Relaxed structures from a DFT study of these cases:
- tricarbonyl(trimethylenemethane)ruthenium adsorbed on Mo(110), with half a layer of O in threefold hollows (2×1)
- the reaction Ru(tmm)(CO)3 → Ru(CO)3* + tmm* (Ru(tmm)(CO)3 = tricarbonyl(trimethylenemethane)ruthenium) on Mo(110), with half a layer of O in threefold hollows (2×1)
- the reaction Ru(tmm)(CO)3 → Ru(tmm)(CO)2* + CO* (Ru(tmm)(CO)3 = tricarbonyl(trimethylenemethane)ruthenium) on Mo(110), with half a layer of O in threefold hollows (2×1)
- the reaction Ru(tmm)(CO)3 → RuC6H6O2* + CO* (Ru(tmm)(CO)3 = tricarbonyl(trimethylenemethane)ruthenium) on Mo(110), with half a layer of O in threefold hollows (2×1)
- the reaction Ru(tmm)(CO)3 → C7H5O3Ru* + H* (by C-H scission, on the surface's metal atoms; Ru(tmm)(CO)3 = tricarbonyl(trimethylenemethane)ruthenium) on Mo(110), with half a layer of O in threefold hollows (2×1)

They can include metastable forms and reference structures, such as a clean host or a free molecule. Learned potentials proposed many of the starting structures, and made any amorphous part.

A slab (C7H6Mo64O11Ru), relaxed in r2SCAN+rVV10 with the first 32 atoms held:
89
Lattice="10.8912 0 0 -3.6304 10.2683 0 0 0 27.5" pbc="T T F"
Mo 0.908 1.284 6
Mo 3.63 1.284 6
Mo 6.353 1.284 6
Mo 9.076 1.284 6
Mo 0 3.851 6
Mo 2.723 3.851 6
Mo 5.446 3.851 6
Mo 8.168 3.851 6
Mo -0.908 6.418 6
Mo 1.815 6.418 6
Mo 4.538 6.418 6
Mo 7.261 6.418 6
Mo -1.815 8.985 6
Mo 0.908 8.985 6
Mo 3.63 8.985 6
Mo 6.353 8.985 6
Mo 0 0 8.223
Mo 2.723 0 8.223
Mo 5.446 0 8.223
Mo 8.168 0 8.223
Mo -0.908 2.567 8.223
Mo 1.815 2.567 8.223
Mo 4.538 2.567 8.223
Mo 7.261 2.567 8.223
Mo -1.815 5.134 8.223
Mo 0.908 5.134 8.223
Mo 3.63 5.134 8.223
Mo 6.353 5.134 8.223
Mo -2.723 7.701 8.223
Mo 0 7.701 8.223
Mo 2.723 7.701 8.223
Mo 5.446 7.701 8.223
Mo 3.617 1.312 10.397
Mo 2.695 3.865 10.401
Mo 8.145 3.873 10.44
Mo 1.792 6.425 10.398
Mo -1.796 9.029 10.436
Mo 0.9 9.001 10.406
Mo 0.898 1.291 10.498
Mo 6.358 1.28 10.466
Mo 9.079 1.28 10.458
Mo -0.023 3.867 10.486
Mo 5.433 3.854 10.454
Mo -0.926 6.44 10.512
Mo 4.529 6.424 10.472
Mo 7.247 6.436 10.479
Mo 3.629 8.971 10.475
Mo 6.341 8.994 10.49
Mo 5.341 0.088 12.589
Mo 7.221 2.532 12.648
Mo 4.424 2.664 12.585
Mo 9.85 2.684 12.644
Mo 3.511 5.22 12.578
Mo 2.624 7.792 12.605
Mo -0.881 10.254 12.636
Mo 1.832 2.538 12.659
Mo 0.917 5.113 12.674
Mo 6.337 5.109 12.719
Mo 8.996 5.107 12.743
Mo 0.025 7.659 12.669
Mo 8.063 7.877 12.699
Mo 4.549 10.254 12.735
Mo 10.77 0.02 12.823
Mo 5.456 7.669 12.834
O 6.699 0.926 13.799
O 1.42 0.951 13.828
O 5.818 3.429 13.798
O 0.452 3.493 13.811
O -0.447 6.046 13.845
O 4.827 5.952 13.835
O -1.241 8.677 13.831
O 3.948 8.599 13.862
C 7.549 6.676 14.326
O 7.702 5.395 14.46
C 9.664 0.764 14.672
H 8.576 0.876 14.769
H 10.066 1.779 14.837
Ru 6.905 8.036 15.546
H 1.321 0.208 15.77
C 6.427 10.218 15.867
C 5.547 6.896 16.19
H 4.416 9.499 16.198
C -3.13 10.037 16.316
C 5.438 9.485 16.558
O 4.767 6.253 16.722
C 8.13 7.453 16.838
H -2.977 9.881 17.377
O -2.014 7.028 17.595
H 5.581 9.256 17.606

A slab (C7H6Mo64O11Ru), relaxed in r2SCAN+rVV10 with the first 32 atoms held:
89
Lattice="10.8912 0 0 -3.6304 10.2683 0 0 0 27.5" pbc="T T F"
Mo 0.908 1.284 6
Mo 3.63 1.284 6
Mo 6.353 1.284 6
Mo 9.076 1.284 6
Mo 0 3.851 6
Mo 2.723 3.851 6
Mo 5.446 3.851 6
Mo 8.168 3.851 6
Mo -0.908 6.418 6
Mo 1.815 6.418 6
Mo 4.538 6.418 6
Mo 7.261 6.418 6
Mo -1.815 8.985 6
Mo 0.908 8.985 6
Mo 3.63 8.985 6
Mo 6.353 8.985 6
Mo 0 0 8.223
Mo 2.723 0 8.223
Mo 5.446 0 8.223
Mo 8.168 0 8.223
Mo -0.908 2.567 8.223
Mo 1.815 2.567 8.223
Mo 4.538 2.567 8.223
Mo 7.261 2.567 8.223
Mo -1.815 5.134 8.223
Mo 0.908 5.134 8.223
Mo 3.63 5.134 8.223
Mo 6.353 5.134 8.223
Mo -2.723 7.701 8.223
Mo 0 7.701 8.223
Mo 2.723 7.701 8.223
Mo 5.446 7.701 8.223
Mo 3.603 1.301 10.402
Mo 2.706 3.852 10.393
Mo 1.804 6.435 10.4
Mo -0.904 6.468 10.446
Mo 0.893 9.011 10.399
Mo 0.877 1.306 10.503
Mo 6.343 1.287 10.46
Mo 9.05 1.309 10.451
Mo -0.021 3.87 10.505
Mo 5.44 3.85 10.471
Mo 8.149 3.865 10.479
Mo 4.541 6.414 10.471
Mo 7.263 6.415 10.485
Mo -1.819 9.003 10.478
Mo 3.622 8.991 10.464
Mo 6.365 8.989 10.454
Mo 5.337 0.088 12.587
Mo 10.775 0.099 12.649
Mo 4.42 2.644 12.584
Mo 0.949 5.07 12.643
Mo 3.519 5.189 12.579
Mo 0.021 7.682 12.633
Mo 5.382 7.653 12.642
Mo 2.605 7.786 12.599
Mo 1.822 2.519 12.68
Mo 7.263 2.545 12.735
Mo 8.98 5.254 12.708
Mo -0.893 10.225 12.659
Mo 4.523 10.233 12.669
Mo 9.89 2.588 12.756
Mo 6.372 5.124 12.836
Mo 8.034 7.762 12.915
O 1.342 0.898 13.82
O 6.723 0.86 13.796
O 5.749 3.389 13.827
O -0.298 6.084 13.781
O 4.819 6.06 13.798
O 4.007 8.622 13.788
O 0.483 3.475 13.856
O -1.225 8.655 13.873
C 8.519 4.071 14.389
C 7.02 8.41 14.511
O 8.606 2.83 14.607
Ru 7.919 5.691 15.316
O 6.547 8.998 15.406
C 6.174 5.12 15.741
H -0.197 5.969 16.112
H -0.985 7.641 16.106
O 5.224 4.778 16.288
C -1.065 6.581 16.311
H 9.465 4.027 16.94
C 8.621 4.675 17.141
H 7.644 7.91 17.082
C -2.064 6.092 17.178
C 7.621 6.843 17.251
H 7.817 4.242 17.722
H 6.795 6.464 17.839

A slab (C7H6Mo64O11Ru), relaxed in r2SCAN+rVV10 with the first 32 atoms held:
89
Lattice="10.8912 0 0 -3.6304 10.2683 0 0 0 27.5" pbc="T T F"
Mo 0.908 1.284 6
Mo 3.63 1.284 6
Mo 6.353 1.284 6
Mo 9.076 1.284 6
Mo 0 3.851 6
Mo 2.723 3.851 6
Mo 5.446 3.851 6
Mo 8.168 3.851 6
Mo -0.908 6.418 6
Mo 1.815 6.418 6
Mo 4.538 6.418 6
Mo 7.261 6.418 6
Mo -1.815 8.985 6
Mo 0.908 8.985 6
Mo 3.63 8.985 6
Mo 6.353 8.985 6
Mo 0 0 8.223
Mo 2.723 0 8.223
Mo 5.446 0 8.223
Mo 8.168 0 8.223
Mo -0.908 2.567 8.223
Mo 1.815 2.567 8.223
Mo 4.538 2.567 8.223
Mo 7.261 2.567 8.223
Mo -1.815 5.134 8.223
Mo 0.908 5.134 8.223
Mo 3.63 5.134 8.223
Mo 6.353 5.134 8.223
Mo -2.723 7.701 8.223
Mo 0 7.701 8.223
Mo 2.723 7.701 8.223
Mo 5.446 7.701 8.223
Mo 3.609 1.298 10.432
Mo 9.056 1.305 10.417
Mo 2.712 3.866 10.448
Mo 8.15 3.864 10.419
Mo 1.811 6.426 10.446
Mo 7.238 6.435 10.417
Mo 0.897 8.998 10.433
Mo 6.337 9.008 10.42
Mo 0.901 1.291 10.48
Mo 6.347 1.289 10.483
Mo -0.006 3.851 10.475
Mo 5.424 3.867 10.491
Mo -0.909 6.424 10.469
Mo 4.525 6.43 10.513
Mo -1.823 8.996 10.477
Mo 3.627 9 10.478
Mo 5.33 0.07 12.633
Mo 10.781 0.093 12.623
Mo 9.865 2.648 12.621
Mo 4.422 2.657 12.637
Mo 8.939 5.227 12.611
Mo 8.049 7.781 12.618
Mo 1.831 2.544 12.702
Mo 7.269 2.533 12.689
Mo 0.895 5.106 12.673
Mo 6.368 5.104 12.67
Mo -0.025 7.682 12.665
Mo 2.592 7.743 12.666
Mo 5.46 7.683 12.673
Mo -0.888 10.241 12.699
Mo 4.55 10.233 12.684
Mo 3.513 5.22 12.771
O 1.3 0.914 13.81
O 6.748 0.905 13.809
O 0.379 3.459 13.817
O 5.851 3.473 13.824
O -0.531 6.049 13.797
O -1.432 8.615 13.812
O 4.093 8.638 13.833
O 5.106 6.064 13.96
C 2.449 6.066 14.638
H 2.03 7.112 14.62
H 1.536 5.483 14.863
H 3.663 3.886 15.727
C 6.937 4.842 15.938
C 3.202 5.982 15.92
C 6.546 7.774 15.97
O 7.788 4.099 16.091
Ru 5.501 6.137 16.066
H 3.29 8.118 16.147
O 7.101 8.758 16.117
C 3.764 4.754 16.372
C 3.544 7.17 16.605
H 3.766 4.535 17.434
H 3.595 7.172 17.687
C 5.775 6.11 17.898
O 5.933 6.078 19.031

A slab (C7H6Mo64O11Ru), relaxed in r2SCAN+rVV10 with the first 32 atoms held:
89
Lattice="10.8912 0 0 -3.6304 10.2683 0 0 0 27.5" pbc="T T F"
Mo 0.908 1.284 6
Mo 3.63 1.284 6
Mo 6.353 1.284 6
Mo 9.076 1.284 6
Mo 0 3.851 6
Mo 2.723 3.851 6
Mo 5.446 3.851 6
Mo 8.168 3.851 6
Mo -0.908 6.418 6
Mo 1.815 6.418 6
Mo 4.538 6.418 6
Mo 7.261 6.418 6
Mo -1.815 8.985 6
Mo 0.908 8.985 6
Mo 3.63 8.985 6
Mo 6.353 8.985 6
Mo 0 0 8.223
Mo 2.723 0 8.223
Mo 5.446 0 8.223
Mo 8.168 0 8.223
Mo -0.908 2.567 8.223
Mo 1.815 2.567 8.223
Mo 4.538 2.567 8.223
Mo 7.261 2.567 8.223
Mo -1.815 5.134 8.223
Mo 0.908 5.134 8.223
Mo 3.63 5.134 8.223
Mo 6.353 5.134 8.223
Mo -2.723 7.701 8.223
Mo 0 7.701 8.223
Mo 2.723 7.701 8.223
Mo 5.446 7.701 8.223
Mo 3.607 1.283 10.392
Mo 2.693 3.848 10.386
Mo 5.429 3.839 10.44
Mo 1.809 6.443 10.407
Mo -1.809 9.013 10.45
Mo 0.896 9.005 10.412
Mo 6.336 8.98 10.438
Mo 0.872 1.299 10.49
Mo 6.358 1.289 10.471
Mo 9.068 1.308 10.452
Mo -0.019 3.886 10.491
Mo 8.151 3.87 10.494
Mo -0.916 6.444 10.501
Mo 4.545 6.4 10.485
Mo 7.253 6.407 10.485
Mo 3.638 8.992 10.482
Mo 4.372 2.616 12.544
Mo 5.338 0.051 12.608
Mo 10.813 0.08 12.62
Mo 0.941 5.112 12.648
Mo 3.533 5.216 12.589
Mo 2.648 7.783 12.616
Mo 8.11 7.803 12.622
Mo 1.829 2.524 12.661
Mo 7.231 2.496 12.673
Mo 0.023 7.671 12.656
Mo 5.467 7.71 12.745
Mo -0.887 10.227 12.667
Mo 4.559 10.22 12.689
Mo 9.875 2.661 12.761
Mo 6.374 5.076 12.895
Mo 8.962 5.164 12.891
O 1.301 0.895 13.805
O 6.742 0.876 13.795
O 5.717 3.321 13.763
O 0.591 3.534 13.838
O 4.793 6.013 13.845
O -1.31 8.638 13.829
O 4.02 8.631 13.84
O -0.306 6.102 13.855
C 7.426 6.38 14.167
O 6.939 7.614 14.383
C 8.905 3.598 14.779
O 9.354 2.481 14.933
Ru 7.914 5.029 15.613
H -1.56 7.495 15.983
C 6.353 4.026 16.087
H -0.417 6.084 16.309
C -1.411 6.503 16.391
O 5.457 3.501 16.565
H 7.024 7.413 16.866
C 7.232 6.427 17.259
C 8.585 5.983 17.358
H -1.153 4.156 17.586
C 8.747 4.589 17.638
H 6.488 5.995 17.916
H 8.043 4.1 18.3

A slab (C7H6Mo64O11Ru), relaxed in r2SCAN+rVV10 with the first 32 atoms held:
89
Lattice="10.8912 0 0 -3.6304 10.2683 0 0 0 27.5" pbc="T T F"
Mo 0.908 1.284 6
Mo 3.63 1.284 6
Mo 6.353 1.284 6
Mo 9.076 1.284 6
Mo 0 3.851 6
Mo 2.723 3.851 6
Mo 5.446 3.851 6
Mo 8.168 3.851 6
Mo -0.908 6.418 6
Mo 1.815 6.418 6
Mo 4.538 6.418 6
Mo 7.261 6.418 6
Mo -1.815 8.985 6
Mo 0.908 8.985 6
Mo 3.63 8.985 6
Mo 6.353 8.985 6
Mo 0 0 8.223
Mo 2.723 0 8.223
Mo 5.446 0 8.223
Mo 8.168 0 8.223
Mo -0.908 2.567 8.223
Mo 1.815 2.567 8.223
Mo 4.538 2.567 8.223
Mo 7.261 2.567 8.223
Mo -1.815 5.134 8.223
Mo 0.908 5.134 8.223
Mo 3.63 5.134 8.223
Mo 6.353 5.134 8.223
Mo -2.723 7.701 8.223
Mo 0 7.701 8.223
Mo 2.723 7.701 8.223
Mo 5.446 7.701 8.223
Mo 3.612 1.297 10.431
Mo 9.055 1.297 10.428
Mo 2.706 3.867 10.437
Mo 8.149 3.864 10.428
Mo 1.8 6.43 10.434
Mo 7.242 6.432 10.428
Mo 0.888 9 10.428
Mo 6.334 9.002 10.427
Mo 0.905 1.292 10.484
Mo 6.345 1.292 10.486
Mo -0.004 3.858 10.483
Mo 5.436 3.862 10.488
Mo -0.912 6.425 10.483
Mo 4.532 6.424 10.489
Mo -1.821 8.993 10.483
Mo 3.624 8.994 10.482
Mo 5.336 0.079 12.636
Mo 10.778 0.079 12.628
Mo 4.428 2.645 12.631
Mo 9.865 2.64 12.626
Mo 8.962 5.218 12.629
Mo 2.613 7.791 12.62
Mo 8.063 7.782 12.627
Mo 1.829 2.535 12.696
Mo 7.28 2.535 12.698
Mo 0.922 5.107 12.695
Mo 6.376 5.105 12.692
Mo 3.516 5.206 12.664
Mo 0.019 7.672 12.697
Mo 5.467 7.677 12.689
Mo -0.89 10.237 12.697
Mo 4.553 10.239 12.7
O 1.299 0.906 13.81
O 6.744 0.914 13.818
O 0.38 3.473 13.807
O 5.851 3.481 13.81
O -0.51 6.048 13.814
O 4.968 6.069 13.811
O -1.417 8.615 13.813
O 4.028 8.61 13.813
H 1.396 5.195 15.399
H 2.872 6.303 15.603
H 1.641 2.747 15.749
C 2.435 5.314 15.685
C 3.294 4.167 15.789
C 2.646 2.93 16.105
H 3.26 2.057 16.293
H 5.027 5.349 16.329
C 4.537 4.393 16.46
H 5.185 3.545 16.639
Ru 2.724 4.447 17.768
C 0.874 4.347 18.28
O -0.234 4.28 18.546
C 3.142 6.076 18.681
C 3.383 3.286 19.125
O 3.417 7.058 19.195
O 3.805 2.573 19.912

A slab (C7H6Mo64O11Ru), relaxed in r2SCAN+rVV10 with the first 32 atoms held:
89
Lattice="10.8912 0 0 -3.6304 10.2683 0 0 0 27.5" pbc="T T F"
Mo 0.908 1.284 6
Mo 3.63 1.284 6
Mo 6.353 1.284 6
Mo 9.076 1.284 6
Mo 0 3.851 6
Mo 2.723 3.851 6
Mo 5.446 3.851 6
Mo 8.168 3.851 6
Mo -0.908 6.418 6
Mo 1.815 6.418 6
Mo 4.538 6.418 6
Mo 7.261 6.418 6
Mo -1.815 8.985 6
Mo 0.908 8.985 6
Mo 3.63 8.985 6
Mo 6.353 8.985 6
Mo 0 0 8.223
Mo 2.723 0 8.223
Mo 5.446 0 8.223
Mo 8.168 0 8.223
Mo -0.908 2.567 8.223
Mo 1.815 2.567 8.223
Mo 4.538 2.567 8.223
Mo 7.261 2.567 8.223
Mo -1.815 5.134 8.223
Mo 0.908 5.134 8.223
Mo 3.63 5.134 8.223
Mo 6.353 5.134 8.223
Mo -2.723 7.701 8.223
Mo 0 7.701 8.223
Mo 2.723 7.701 8.223
Mo 5.446 7.701 8.223
Mo 3.616 1.307 10.425
Mo 9.057 1.298 10.419
Mo 2.7 3.859 10.426
Mo 8.153 3.869 10.43
Mo 1.797 6.432 10.417
Mo 0.893 8.999 10.423
Mo 0.9 1.289 10.478
Mo 6.349 1.293 10.48
Mo -0.006 3.856 10.484
Mo 5.444 3.861 10.483
Mo -0.921 6.438 10.487
Mo 4.519 6.413 10.476
Mo 7.233 6.443 10.454
Mo -1.81 8.995 10.487
Mo 3.635 8.983 10.482
Mo 6.342 8.985 10.455
Mo 5.343 0.09 12.617
Mo 10.783 0.113 12.601
Mo 4.427 2.646 12.619
Mo 9.879 2.634 12.635
Mo 3.502 5.244 12.613
Mo 8.961 5.224 12.633
Mo 2.636 7.794 12.619
Mo 1.837 2.536 12.693
Mo 7.289 2.538 12.692
Mo 0.924 5.097 12.682
Mo 6.351 5.095 12.698
Mo 0.031 7.675 12.68
Mo 8.068 7.706 12.718
Mo -0.884 10.227 12.681
Mo 4.545 10.24 12.683
Mo 5.516 7.696 12.809
O 1.327 0.905 13.805
O 6.76 0.919 13.81
O 0.397 3.475 13.817
O 5.866 3.468 13.812
O -0.487 6.042 13.809
O -1.331 8.63 13.835
O 4.015 8.636 13.846
O 4.925 5.972 13.93
C 6.745 7.989 14.804
H 7.837 7.825 14.883
H 6.591 9.06 14.971
H 7.303 5.454 15.737
C 2.538 6.303 15.848
C 4.202 3.842 15.85
O 4.025 2.726 16.02
Ru 4.397 5.764 16.002
O 1.481 6.698 16.019
C 6.188 7.287 15.976
H 4.613 8.728 16.207
C 6.591 5.976 16.374
C 5.066 7.842 16.636
H 6.705 5.764 17.432
H 4.994 7.764 17.715
C 4.12 5.524 17.815
O 3.964 5.371 18.939

A slab (C7H6Mo64O11Ru), relaxed in r2SCAN+rVV10 with the first 32 atoms held:
89
Lattice="10.8912 0 0 -3.6304 10.2683 0 0 0 27.5" pbc="T T F"
Mo 0.908 1.284 6
Mo 3.63 1.284 6
Mo 6.353 1.284 6
Mo 9.076 1.284 6
Mo 0 3.851 6
Mo 2.723 3.851 6
Mo 5.446 3.851 6
Mo 8.168 3.851 6
Mo -0.908 6.418 6
Mo 1.815 6.418 6
Mo 4.538 6.418 6
Mo 7.261 6.418 6
Mo -1.815 8.985 6
Mo 0.908 8.985 6
Mo 3.63 8.985 6
Mo 6.353 8.985 6
Mo 0 0 8.223
Mo 2.723 0 8.223
Mo 5.446 0 8.223
Mo 8.168 0 8.223
Mo -0.908 2.567 8.223
Mo 1.815 2.567 8.223
Mo 4.538 2.567 8.223
Mo 7.261 2.567 8.223
Mo -1.815 5.134 8.223
Mo 0.908 5.134 8.223
Mo 3.63 5.134 8.223
Mo 6.353 5.134 8.223
Mo -2.723 7.701 8.223
Mo 0 7.701 8.223
Mo 2.723 7.701 8.223
Mo 5.446 7.701 8.223
Mo 3.614 1.285 10.393
Mo 0.004 3.901 10.446
Mo 2.712 3.867 10.4
Mo 1.801 6.444 10.399
Mo 0.881 9.002 10.402
Mo 0.887 1.302 10.506
Mo 6.348 1.283 10.471
Mo 9.057 1.298 10.48
Mo 5.449 3.846 10.471
Mo 8.171 3.848 10.485
Mo -0.911 6.436 10.478
Mo 4.53 6.424 10.463
Mo 7.272 6.422 10.454
Mo -1.845 9.008 10.503
Mo 3.621 8.988 10.46
Mo 6.327 9.01 10.451
Mo 5.329 0.077 12.584
Mo 1.857 2.502 12.643
Mo 4.427 2.62 12.58
Mo 0.928 5.114 12.632
Mo 6.289 5.086 12.641
Mo 3.512 5.219 12.598
Mo 2.615 7.788 12.587
Mo 8.052 7.801 12.65
Mo 9.889 2.687 12.71
Mo 0.015 7.657 12.659
Mo 5.43 7.665 12.668
Mo -0.9 10.22 12.68
Mo 4.54 10.246 12.735
Mo 10.798 0.019 12.756
Mo 7.281 2.556 12.839
Mo 8.943 5.195 12.912
O 6.656 0.822 13.829
O 0.611 3.516 13.782
O 5.725 3.494 13.797
O 4.915 6.054 13.787
O -1.379 8.598 13.82
O 4 8.561 13.796
O 1.391 0.906 13.856
O -0.318 6.086 13.873
C 9.425 1.506 14.386
C 7.928 5.844 14.508
O 9.512 0.264 14.606
Ru 8.822 3.125 15.315
O 7.453 6.433 15.402
C 7.076 2.557 15.741
H 0.707 3.396 16.113
H -0.079 5.069 16.104
O 6.127 2.216 16.287
C -0.16 4.01 16.31
H 10.363 1.457 16.937
C 9.521 2.108 17.139
H 8.553 5.346 17.082
C -1.161 3.524 17.177
C 8.525 4.278 17.248
H 8.715 1.676 17.72
H 7.7 3.901 17.838

A slab (C7H6Mo64O11Ru), relaxed in r2SCAN+rVV10 with the first 32 atoms held:
89
Lattice="10.8912 0 0 -3.6304 10.2683 0 0 0 27.5" pbc="T T F"
Mo 0.908 1.284 6
Mo 3.63 1.284 6
Mo 6.353 1.284 6
Mo 9.076 1.284 6
Mo 0 3.851 6
Mo 2.723 3.851 6
Mo 5.446 3.851 6
Mo 8.168 3.851 6
Mo -0.908 6.418 6
Mo 1.815 6.418 6
Mo 4.538 6.418 6
Mo 7.261 6.418 6
Mo -1.815 8.985 6
Mo 0.908 8.985 6
Mo 3.63 8.985 6
Mo 6.353 8.985 6
Mo 0 0 8.223
Mo 2.723 0 8.223
Mo 5.446 0 8.223
Mo 8.168 0 8.223
Mo -0.908 2.567 8.223
Mo 1.815 2.567 8.223
Mo 4.538 2.567 8.223
Mo 7.261 2.567 8.223
Mo -1.815 5.134 8.223
Mo 0.908 5.134 8.223
Mo 3.63 5.134 8.223
Mo 6.353 5.134 8.223
Mo -2.723 7.701 8.223
Mo 0 7.701 8.223
Mo 2.723 7.701 8.223
Mo 5.446 7.701 8.223
Mo 3.62 1.31 10.396
Mo 2.71 3.868 10.409
Mo 1.794 6.424 10.404
Mo 7.253 6.415 10.44
Mo -1.805 9.036 10.448
Mo 0.885 8.99 10.395
Mo 3.612 8.975 10.445
Mo 0.893 1.307 10.508
Mo 6.344 1.272 10.459
Mo 9.065 1.296 10.48
Mo 5.445 3.839 10.462
Mo -0.009 3.873 10.49
Mo 8.154 3.851 10.471
Mo -0.928 6.442 10.504
Mo 4.546 6.417 10.473
Mo 6.333 9.01 10.456
Mo 5.359 0.091 12.578
Mo 4.464 2.661 12.59
Mo 3.537 5.208 12.601
Mo 2.608 7.799 12.581
Mo 8.027 7.806 12.634
Mo -0.894 10.247 12.635
Mo 1.844 2.524 12.673
Mo 9.883 2.648 12.72
Mo 0.941 5.096 12.673
Mo 6.373 5.103 12.722
Mo 9.006 5.189 12.699
Mo 0.035 7.657 12.676
Mo 5.411 7.66 12.688
Mo 10.776 0.024 12.781
Mo 7.328 2.533 12.772
Mo 4.569 10.214 12.761
O 6.669 0.848 13.804
O 5.814 3.44 13.819
O 0.534 3.494 13.848
O -0.387 6.039 13.85
O 4.911 6.025 13.806
O 3.98 8.518 13.833
O 1.425 0.92 13.857
O -1.221 8.673 13.904
C 7.86 6.626 14.354
O 7.631 5.409 14.587
C 9.369 0.221 14.762
C 8.626 2.627 14.773
H 10.455 0.447 14.887
H 9.624 3.088 14.906
H 7.948 3.334 15.245
H 5.555 9.529 15.238
C 8.606 1.303 15.433
Ru -2.636 8.196 15.38
C 7.868 1.057 16.524
C 6.85 7.877 16.553
C -1.431 7.658 16.711
H 7.838 0.072 16.974
H 7.266 1.838 16.974
O 5.981 7.667 17.271
O -0.697 7.194 17.456

A slab (C7H6Mo64O11Ru), relaxed in r2SCAN+rVV10 with the first 32 atoms held:
89
Lattice="10.8912 0 0 -3.6304 10.2683 0 0 0 27.5" pbc="T T F"
Mo 0.908 1.284 6
Mo 3.63 1.284 6
Mo 6.353 1.284 6
Mo 9.076 1.284 6
Mo 0 3.851 6
Mo 2.723 3.851 6
Mo 5.446 3.851 6
Mo 8.168 3.851 6
Mo -0.908 6.418 6
Mo 1.815 6.418 6
Mo 4.538 6.418 6
Mo 7.261 6.418 6
Mo -1.815 8.985 6
Mo 0.908 8.985 6
Mo 3.63 8.985 6
Mo 6.353 8.985 6
Mo 0 0 8.223
Mo 2.723 0 8.223
Mo 5.446 0 8.223
Mo 8.168 0 8.223
Mo -0.908 2.567 8.223
Mo 1.815 2.567 8.223
Mo 4.538 2.567 8.223
Mo 7.261 2.567 8.223
Mo -1.815 5.134 8.223
Mo 0.908 5.134 8.223
Mo 3.63 5.134 8.223
Mo 6.353 5.134 8.223
Mo -2.723 7.701 8.223
Mo 0 7.701 8.223
Mo 2.723 7.701 8.223
Mo 5.446 7.701 8.223
Mo 3.595 1.332 10.421
Mo 9.088 1.281 10.448
Mo 2.7 3.868 10.404
Mo 5.463 3.88 10.409
Mo 8.164 3.863 10.446
Mo 1.801 6.45 10.42
Mo 7.248 6.397 10.434
Mo 0.859 9.013 10.438
Mo 6.34 1.3 10.481
Mo 0.005 3.866 10.463
Mo -0.907 6.428 10.502
Mo 4.535 6.441 10.477
Mo -1.821 9 10.452
Mo 3.605 9 10.478
Mo 6.34 9.002 10.46
Mo 0.912 1.291 10.561
Mo 5.222 0.094 12.606
Mo 4.512 2.898 12.567
Mo 0.964 5.074 12.64
Mo 3.569 5.263 12.61
Mo 8.029 7.682 12.595
Mo 2.58 7.863 12.627
Mo 7.247 2.507 12.652
Mo 9.89 2.562 12.652
Mo 9.032 5.071 12.716
Mo -0.016 7.585 12.717
Mo 5.381 7.684 12.702
Mo -1.049 10.081 12.708
Mo 4.487 10.233 12.697
Mo 2.005 2.377 12.846
Mo 6.405 5.116 12.787
Mo 7.105 10.245 12.794
O 3.746 1.305 13.613
O 0.567 3.437 13.731
O 6.701 0.893 13.778
O 5.916 3.436 13.854
O -0.378 5.942 13.861
O 4.89 6.038 13.86
O 3.977 8.598 13.861
O -1.401 8.518 13.96
C 7.75 6.436 14.188
O 7.733 5.211 14.547
C 1.375 0.841 14.582
C 9.732 0.941 14.583
H 9.683 2.047 14.756
H 1.552 1.903 14.87
H 2.199 0.311 15.063
H 8.834 0.546 15.07
C 0.089 0.384 15.172
Ru 7.612 8.21 15.196
C 5.969 7.784 15.937
C -3.475 10.036 16.448
O 5.008 7.531 16.506
C -2.366 7.421 16.663
H 6.514 10.006 17.048
H -2.564 10.178 17.017
O -1.801 6.925 17.521

A slab (Mo64O8), relaxed in r2SCAN+rVV10 with the first 32 atoms held:
72
Lattice="10.8912 0 0 -3.6304 10.2683 0 0 0 27.5" pbc="T T F"
Mo 0.908 1.284 6
Mo 3.63 1.284 6
Mo 6.353 1.284 6
Mo 9.076 1.284 6
Mo 0 3.851 6
Mo 2.723 3.851 6
Mo 5.446 3.851 6
Mo 8.168 3.851 6
Mo -0.908 6.418 6
Mo 1.815 6.418 6
Mo 4.538 6.418 6
Mo 7.261 6.418 6
Mo -1.815 8.985 6
Mo 0.908 8.985 6
Mo 3.63 8.985 6
Mo 6.353 8.985 6
Mo 0 0 8.223
Mo 2.723 0 8.223
Mo 5.446 0 8.223
Mo 8.168 0 8.223
Mo -0.908 2.567 8.223
Mo 1.815 2.567 8.223
Mo 4.538 2.567 8.223
Mo 7.261 2.567 8.223
Mo -1.815 5.134 8.223
Mo 0.908 5.134 8.223
Mo 3.63 5.134 8.223
Mo 6.353 5.134 8.223
Mo -2.723 7.701 8.223
Mo 0 7.701 8.223
Mo 2.723 7.701 8.223
Mo 5.446 7.701 8.223
Mo 3.625 1.296 10.445
Mo 9.06 1.296 10.418
Mo 2.7 3.867 10.441
Mo 8.158 3.861 10.445
Mo 1.793 6.446 10.447
Mo 7.238 6.418 10.417
Mo -1.827 8.983 10.446
Mo 0.873 9.006 10.445
Mo 6.347 8.989 10.438
Mo 0.895 1.282 10.473
Mo 6.347 1.299 10.502
Mo -0.018 3.863 10.476
Mo 5.433 3.865 10.479
Mo -0.917 6.429 10.484
Mo 4.529 6.423 10.49
Mo 3.628 8.992 10.477
Mo 10.8 0.061 12.54
Mo 1.765 2.607 12.572
Mo 3.547 5.194 12.643
Mo 8.953 5.224 12.634
Mo 8.062 7.746 12.629
Mo 2.615 7.83 12.64
Mo 5.377 0.029 12.656
Mo 2.715 0.06 12.728
Mo 7.285 2.522 12.69
Mo 9.934 2.57 12.662
Mo 4.381 2.684 12.692
Mo 6.373 5.084 12.697
Mo 0.913 5.178 12.69
Mo 5.479 7.64 12.696
Mo -0.008 7.723 12.699
Mo 4.559 10.23 12.679
O 6.822 0.879 13.816
O 0.428 3.524 13.79
O 5.908 3.48 13.834
O 4.922 6.029 13.824
O -0.528 6.095 13.809
O 4.065 8.589 13.812
O -1.527 8.737 13.802
O 4.079 1.014 13.858
